Calculated properties

surface reaction CHC(O)CHC(CH)O_ads → CHC(O)CC(CH)O_ads + H_ads on single-crystal Ir(100) by optB88-vdW//rev-vdW-DF2 (remark: the same calculation in rev-vdW-DF2 missed its lab check; the barrier may be far too high, as the top wasn't joined to the reactant; no saddle, as the path falls straight to the products) => peak energy of the proposed reaction pathway with respect to the adsorbed reactant 0.55 eV